DFT results

When GaTlFr$_{2}$Cl$_{6}$ (Fm$\bar{3}$m, cubic) (fixed Fr$_{2}$TlInCl$_{6}$ cell) is calculated with HSE06, the min. optical phonon freq. at Γ (imag. as negative) is 17.38 cm⁻¹.